Simulation summary

With r2SCAN, we obtain for Au7ZnIn2Sb2 (I4/mmm) a volume-specific absorption cross-section σ_abs/V of a small sphere in H₂O (400–700 nm) of 16 μm²/μm³ and a volume-specific absorption cross-section σ_abs/V of a small sphere in H₂O (700–1350 nm) of 2.0 μm²/μm³.
Calculations on Sc5SnGe2 (I4/mcm) with r2SCAN yield a 4s orbital population per Ge atom (occupied states) of 1.4, a band center ε_4s − E_F of occupied Ge states of -8.78 eV, a 4p orbital population per Ge atom (occupied states) of 3.4 and a band center ε_4p − E_F of occupied Ge states of -2.61 eV.
With r2SCAN+U, we obtain for Ba3Ti4O9 (C2) a logarithmic volume derivative of the magnetic moment of 0.37 and an inverse volume compressibility of 132 GPa.
With r2SCAN, we obtain for Li2Ta3N5 (C2/m) a Bader partial charge averaged over Li sites of 0.88 e, a Bader partial charge averaged over Ta sites of 2.40 e and a Bader partial charge averaged over N sites of -1.79 e.
Calculations on CaZn4Sn3 (P4/mmm) with r2SCAN yield a Fermi-level density of states of 0.30 per eV per atom.
Calculations on La2NiRuB2N2 (P-4m2) with r2SCAN yield a shear modulus μ of 72.3 GPa, an elastic modulus (E) of 190 GPa, a lateral contraction ratio ν of 0.32, a D_calc of 7.52 g/cm^3, an inverse volume compressibility of 173 GPa and a Ranganathan–Ostoja-Starzewski anisotropy index of 0.35.
With r2SCAN, we obtain for EuBiO2(NO3) (Cm) a ρλ along the worst axis of 333 ×10⁻¹⁶ Ω m² and a transport spin polarization of 100 %.
Calculations on Na2HfSe3 (C2/m) with r2SCAN yield an average volume per atom of 23.7 Å^3/atom.
With r2SCAN, we obtain for digold sulfide (Cmcm) an electron effective mass along the a axis of 0.10 mₑ, a m_e* along c of 0.44 mₑ and an effective mass of electrons along the crystallographic b axis of 0.75 mₑ.
Calculations on Mg2Rh4SnGe (P4/mmm) with r2SCAN yield a 4s orbital population per Ge atom (occupied states) of 1.4, a band center ε_4s − E_F of occupied Ge states of -10.17 eV, a 4p orbital population per Ge atom (occupied states) of 3.0 and a band center ε_4p − E_F of occupied Ge states of -4.77 eV.
With r2SCAN, we obtain for Mn3Al (Fm-3m) a spontaneous magnetization of 0.74 T and a spin polarisation at the Fermi level of -8 %.
Calculations on CaY2GeC (P4/mmm) with r2SCAN yield a mean imaginary dielectric constant ε₂ due to interband transitions at wavelengths of 800 to 2500 nm of 13.
Calculations on C9H10O4 (P1) with r2SCAN+rVV10 yield a B/G of 2.57, a longitudinal speed of sound of 4.30 km s⁻¹, a transverse sound velocity of 2.18 km s⁻¹, a Debye-averaged speed of sound of 2.44 km s⁻¹, a θ_Debye of 355 K and a minimum lattice contribution to the thermal conductivity of 1.2 W m⁻¹ K⁻¹.
Calculations on La2Zn4GaAl3 (P-4m2) with r2SCAN yield a shear modulus μ of 48.2 GPa, an elastic modulus (E) of 120 GPa, a lateral contraction ratio ν of 0.24, a D_calc of 5.78 g/cm^3, an inverse volume compressibility of 77.2 GPa and a Ranganathan–Ostoja-Starzewski anisotropy index of 0.36.
Calculations on Y3Sc2Ru2 (C2/m) with r2SCAN yield an elastic stiffness constant C44 of 35.3 GPa, an elastic stiffness constant C55 of 18.3 GPa, an elastic stiffness constant C66 of 33.3 GPa, an elastic stiffness constant C15 of -9.4 GPa, an elastic stiffness constant C25 of -12.3 GPa and an elastic stiffness constant C35 of 6.8 GPa.
Calculations on MoRu2 (P63/mmc) with r2SCAN yield an ε_2^inter(3 eV) of 26 and an ε_2^inter(5 eV) of 12.